First-principles data

r2SCAN+rVV10//rev-vdW-DF2 predicts that surface-bound Rh(CH3C(O)CHC(CH2)O)(CO)2 on rhodium (211) (remark: the same calculation in rev-vdW-DF2 missed its lab check; the slab's lower magnetic state isn't used) has a formation energy (against Rh(s), CH4(g), H2O(g) and H2(g)) of 6.48 eV. transition-state theory on optB88-vdW//r2SCAN+rVV10 predicts that the reaction O-H* + Hf(OtBu)4 → O-Hf(OtBu)3* + tBuOH (Hf(OtBu)4 = tetrakis(tert-butoxo)hafnium) at a full inhibitor layer of bis(dimethylamino)dimethylsilane (bound by SiMe2(NMe2)2 + H* → SiC4H12N* + C2H7N; 2.1 per nm²), less one molecule per cell, on amorphous SiO2 with 4.1 OH per nm² (1.45 nm² cell, gas at 10 Pa) (remark: not checked against measurements; crowded by its periodic images; one patch of a glass that a learned potential made; the reference layer relaxed to a lower form; the slab has a lower form; with estimated vibrations) has a log10 of the net rate per site in s⁻¹, ignoring competing reactions (150 °C) of 4.0, a log10 of the net rate per site in s⁻¹, ignoring competing reactions (250 °C) of 3.2 and a log10 of the net rate per site in s⁻¹, ignoring competing reactions (350 °C) of 1.9.